Formula; Space group; Case; Method; Remark; Result
monoclinic ZrO2; P21/c; C on O's site next to Y on Zr's site, charge +2, spin 1/2, on the O site with 3 Zr at a mean 2.09 Å, about C1 symmetry, nucleus: Zr with 6 O at 2.07 to 2.24 Å and 1 C at 2.31 Å, 2.31 Å from the atom with the most spin; r2SCAN on HSE06 geometries; "the isotropic part is numerically unsure by about 3 MHz; the isotropic part lacks core polarization; in a test radical the isotropic part was over 25% off the all-electron value"; isotropic ⁹¹Zr hyperfine coupling a -15.2 MHz
monoclinic HfO2; P21/c; Ba on Hf's site next to Ta on Hf's site, charge -2, spin 1/2, about C1 symmetry, nucleus: O with 1 Hf at 1.99 Å, 1 Ta at 1.99 Å and 1 Ba at 2.55 Å, 1.99 Å from the atom with the most spin; DFT-HSE06; -; net p spin on the atom (in its PAW sphere) 0.003 electrons
regular oxygen atom near the interface of SiO2 on silicon(110); -; 0.7 Å into the amorphous SiO2 from interface 1, total charge +1, reaction: H in a bond of the channel → H on the interface's O; r2SCAN + harmonic transition-state theory; "one path at one site in one model; the reactants have a lower arrangement; only H's modes are counted; no tunnelling; not checked against measurements"; "kinetic isotope effect on the forward rate, hydrogen over deuterium (at 125 °C) 2.4; kinetic isotope effect on the forward rate, hydrogen over deuterium (at 400 °C) 1.8"
AlN (aluminum nitride); -; Si substitutional on Al complexed with an Y substitutional on Al, charge 0, spin 1/2, about C1 symmetry, nucleus: Al with 4 N at 1.88 to 1.90 Å, 5.28 Å from the atom with the most spin; PBEsol on HSE06 geometries; -; "quadrupole coupling eQVzz/h of ²⁷Al 1.98 MHz; net spin on the atom (in its Voronoi cell) 0.009 electrons"
O diffusion into the Rh(111) surface; -; the most weakly bound atom of an adsorbed layer of 14.2 O atoms/nm² (8 per cell), with the others left on the surface, from its most stable site on the surface to that up to 2.15 Å deep; rev-vdW-DF2; "not checked against measurements; the saddle leads to a state with a displaced host atom"; "overall barrier (without zero-point energy) 2.50 eV; zero-point correction to the barrier -0.05 eV; rate prefactor (300 °C) 1.3e+13 s⁻¹"
amorphous mixed oxide of indium, gallium and zinc in the atomic proportions 4:1:1; -; "O atom (bonded to 3 In; 2.47 Å from the defect) at an O vacancy (charge +2; the missing O was bonded to 3 In and 1 Ga; nearest metals Ga at 2.3 Å, In at 2.6 Å, In at 2.6 Å, In at 2.6 Å and Zn at 2.7 Å)"; DFT-r2SCAN; "such values missed their lab check; a learned potential made the glass"; "quadrupole coupling C_Q of ¹⁷O 5.02 MHz; field-gradient asymmetry η 0.38"
WSi2; I4/mmm; Cd on Si's site, rich limits set by the pure elements or spontaneous vacancies, ignoring other compounds; PBEsol on r2SCAN geometries; "not checked against measurements; may not be converged with the cell's size"; "solution energy (W-rich, Cd from bulk Cd) 2.03 eV; solution energy (Si-rich, Cd from bulk Cd) 2.70 eV"
amorphous GaZnO_x (Ga/Zn = 1/5); -; O atom (neighbours Ga at 1.87 Å (which has 4 O), Zn at 1.99 Å (4 O), Zn at 2.05 Å (5 O), Zn at 2.06 Å (4 O)), defect-free, quenched sample 5, 1 eV broadening, energy scale calibrated to ZnO's measured peak; r2SCAN with half a core hole; "not checked against measurements; a learned potential made the glass"; "peak cross-section of the O K-edge absorption (1st of 3 peaks) 1.20 Mb; peak cross-section of the O K-edge absorption (2nd of 3 peaks) 0.61 Mb; peak cross-section of the O K-edge absorption (3rd of 3 peaks) 0.43 Mb"
single adatom of W on Mo(110) with one quarter of its top-layer sites taken by Zr; -; -; transition-state theory on PBEsol with r2SCAN+rVV10's prefactor; "not checked against measurements; the added element's arrangement is assumed"; "rate per path of hopping in the easiest direction (25 °C) 5.2e-24 s⁻¹; rate per path of hopping in the easiest direction (100 °C) 7.9e-17 s⁻¹; rate per path of hopping in the easiest direction (250 °C) 1.2e-08 s⁻¹; rate per path of hopping in the easiest direction (400 °C) 0.00042 s⁻¹"
initially bare Si0.5Ge0.5(100)-p(2×2) with buckled dimers after adsorption of 13.1 H per nm²; -; reaction 1/2 H2(g) → H(surface), 1.23 nm² cell; r2SCAN+rVV10; "this method missed its lab check on metals; a rebuilt layer, which a real surface needn't reach; one random arrangement of the alloy"; "mean reaction energy (from zero up to this coverage) -0.44 eV; mean reaction energy (from 9.8 per nm² up to this coverage) 0.03 eV"
the gas-phase dissociative ionization e⁻ + RhCp(NCMe) → RhCp⁺ + MeCN + 2 e⁻; -; NCMe: acetonitrile; ωB97M-V//ωB97X-D3(BJ); not checked against measurements; thermochemical threshold energy at 0 K 7.88 eV
the gas-phase oxidative addition Ru(Me-amd)2(CO) + CH3CH2I → Ru(Me-amd)2(C2H5)I(CO); -; Me-amd: N,N'-dimethylacetamidinate; ωB97X-D3(BJ); -; "activation entropy at 298 K and 1 bar (from separated reactants, singlet path) -208.4 J/(mol K); zero-point contribution to the activation enthalpy (from separated reactants, singlet path) 5.0 kJ/mol"
F_O in low-density a-InGaZnO4 (5.53 g/cm³); -; at an O site originally bonded to Zn at 1.96 Å, In at 2.05 Å, In at 2.07 Å; DFT-HSE06; "a learned potential made the glass; not checked against measurements; one site in one model"; Fermi level, counted upwards from the conduction band minimum, at which the ion takes two electrons and parts into a neutral O vacancy and a distant ion (charge +1) 0.29 eV
a single Al adatom at an A step (with a square microfacet), with Bi in every second site of its edge, of Al(111); -; -; transition-state theory on r2SCAN+rVV10; "this method missed its lab check on barriers; the adatom is metastable, as it's lower once it enters or rearranges the surface; the added element's arrangement is assumed"; "rate per path of hopping along the step's foot (25 °C) 5e+08 s⁻¹; rate per path of hopping along the step's foot (100 °C) 3e+09 s⁻¹; rate per path of hopping along the step's foot (250 °C) 2.3e+10 s⁻¹; rate per path of hopping along the step's foot (400 °C) 7e+10 s⁻¹"
aluminum vacancy near the Al2O3/Al0.25Ga0.75N(0001) interface; -; 6.0 Å into the Al0.25Ga0.75N from interface 1, the Ga face, (0001), of Al0.25Ga0.75N against Al2O3, at a site bonded to 4 N, Fermi level at the VBM of Al0.25Ga0.75N, against fcc Al; HISS; "one site in one model; a hybrid's energy for a metal is a doubtful reference; not checked against measurements"; "formation energy (charge 0) 10.15 eV; formation energy (charge -1) 11.99 eV; formation energy (charge -2) 14.51 eV; formation energy (charge -3) 17.46 eV"
Ru atom dissolved interstitially in amorphous SrTiO3; -; charge 0, mean over cells' lowest sites; DD-PBE0 on r2SCAN geometries; "not checked against measurements; a learned potential made the glass"; solution energy (against a free Ru atom) -2.78 eV
a-Si3N4 with 4.3 NH2/nm² and 4.3 NH/nm²; -; "C atom (in a molecule with no bond to the surface; bonded to 3 H and Si; one of 3 alike) of intact adsorbed SiMe3(NMe2), coverage 0.86 per nm²"; r2SCAN on r2SCAN+rVV10 geometries; "one small patch, and a learned potential made the glass; the surface is metastable, as it has a lower form"; "Bader charge of C (ground state) -0.74 e; Bader charge of C (with the core hole, counting its charge) -1.39 e; adsorbate's gain of Bader electrons with the core hole (which overstates the charge transfer) 0.05"
bare, unpassivated (1-102) surface of the α polymorph of Al2O3; -; O atom (bonded to C, and to Al of the surface) of intact adsorbed acetic acid, coverage 0.82 per nm²; r2SCAN on r2SCAN+rVV10 geometries; at best metastable, as a reacted form is lower; "Bader charge of O (ground state) -1.38 e; Bader charge of O (with the core hole, counting its charge) -0.77 e; adsorbate's gain of Bader electrons with the core hole (which overstates the charge transfer) 0.25"
AlSc; Pm-3m; Bi diffusion by exchange with a vacancy, on Al's site, paired with a vacancy of Al; PBEsol on r2SCAN geometries; "not checked against measurements; the whole cell distorts, so it may depend on the cell's size; an upper bound; activation energies built on it missed their lab check"; "migration barrier (in all three dimensions) 2.53 eV; top of the highest hop in which the guest moves (above the lowest guest-vacancy pair) 1.88 eV"
K_Ta in a-Ta50N32O18; -; mean over sites; RPBE on r2SCAN geometries; "not checked against measurements; a learned potential made the glass; only 1 site gave a value; sites were chosen for an easy hop of the host's atom"; barrier to hop into a neighbouring Ta vacancy 0.08 eV
zinc blende ZnS; F-43m; vacant S site, net spin 1 μB at charge -1 and 0 μB at charge -2; DD-r2SCAN; such values missed their lab check; emission width at 0 K (hole capture at charge -2) 0.26 eV
F adsorbed on clean Nb(110), coverage 1.1 nm⁻²; -; reaction F(g) → F(surface), 0.92 nm² cell; rev-vdW-DF2//r2SCAN+rVV10; r2SCAN+rVV10 missed its lab check; mean reaction energy (from zero up to this coverage) -5.87 eV
H-covered Ge(111); -; reaction SiCl2(g) + H* → SiHCl2* (insertion in a surface bond) at a surface Ge atom, 1.25 nm² cell; ωB97M-V//r2SCAN+rVV10 with a CCSD(T) cluster correction; not checked against measurements; "adsorption energy before reaction (negative if bound) -0.33 eV; reaction energy (from the separated reactants to the product) -2.02 eV"
gas-phase dissociative ionization e⁻ + HfF2(NMe2) → HfF2 + NMe2⁺ (rearranged) + 2 e⁻; -; -; ωB97M-V//ωB97X-D3(BJ); "not checked against measurements; the spin-orbit correction may lower a closed shell slightly too much"; thermochemical threshold energy at 0 K 9.55 eV